With r2SCAN+D3(BJ), we obtain for monoclinic ethenetetracarbonitrile (space group P21/c, No. 14) (+1.6% (010) biaxial strain) an E(ε) − E(0) of 0.108 meV atom⁻¹ and a mean in-plane stress σ_∥ (positive = tensile) of 0.261 GPa. With GGA-PBEsol, we obtain for tetragonal Hg2GeS4 (space group I-42m, No. 121) a formation enthalpy of -0.29 eV/atom. With GGA-PBEsol, we obtain for cubic Cu4NiU (space group F-43m, No. 216) a longitudinal sound velocity v_l (polycrystalline) of 4.804 km s⁻¹, a polycrystalline transverse sound velocity of 2.475 km s⁻¹ and an elastic-constant Debye temperature T_D of 348.1 K. Calculations on triclinic C14H12N2O4 (space group P-1, No. 2) (+1.6% (001) biaxial strain) with DD-RSH-CAM yield a calculated minimum direct band gap of 5.897 eV. Calculations on orthorhombic Ni3CuV4 (space group Fmm2, No. 42) with GGA-PBEsol yield a near-Fermi-level density of states (DOS, window half-width ≈ 0.2 eV) of 1.124 states/eV per atom. With r²SCAN, we obtain for hexagonal V4C2SnGe (space group P-6m2, No. 187) a unit-cell parameter a of 3.051 Å, a cell parameter along the c axis of 12.46 Å, a theoretical density of 6.928 g/cm^3 and an average nearest-neighbor distance ⟨d_NN⟩ of 2.211 Å. Calculations on moganite (silicon(IV) oxide) (under +3% shear between [010] and [001]) with GGA-PBEsol (remark: doubtful) yield a hole effective mass (harmonic mean over directions) of 2.954 m_e. Calculations on monoclinic V2FeS6 (space group C2/m, No. 12) with rev-vdW-DF2 yield a formation enthalpy of -0.87 eV/atom. With GGA-PBEsol, we obtain for B5NPAs3 (space group Imm2) a formation enthalpy of -0.01 eV/atom. Calculations on tetragonal Al3NiRhPt (space group P4mm, No. 99) with PBEsol+DMFT yield a highest long-lived on-site d-electron moment in the paramagnetic (PM) phase of 0.056 μ_B, a largest equal-time local magnetic moment of any d shell of 1.109 μ_B and a ratio of the quasiparticle effective mass to the band mass of 1.073. Calculations on orthorhombic ZrYNO2 (space group I212121, No. 24) (at 4 gigapascals) with HSE yield a calculated band gap of 3.48 eV. With TM, we obtain for Mn5HgSe3Te3 (space group P3m1) a near-Fermi-level density of states (DOS, window half-width ≈ 0.4 eV) of 0.383 states/eV per atom, a near-E_F spin polarization of -74.70 % and a maximum local spin moment of 4.408 μ_B. With GGA-PBEsol, we obtain for cubic ZnCdNa2F6 (space group Fm-3m, No. 225) a formation enthalpy of -2.32 eV/atom. Calculations on BaSrMgGa2Sb4 (space group Cm) with r²SCAN yield a mean atomic volume of 29.3 Å³/atom. With GGA-PBEsol, we obtain for tetragonal Ga2Sc3N5 (space group I-4m2, No. 119) (-2.4% (001) biaxial strain) a hole effective mass (harmonic mean over directions) of 0.935 m_e, an E(ε) − E(0) of 9.042 meV atom⁻¹ and a mean in-plane stress σ_∥ (positive = tensile) of -4.713 GPa. With MACE-MPA-0 (machine-learned potential), we obtain for orthorhombic TiMnAgS4 (space group Imma, No. 74) (-1.5% (001) biaxial strain) an E(ε) − E(0) of 1.699 meV atom⁻¹ and a mean in-plane stress σ_∥ (positive = tensile) of -0.907 GPa.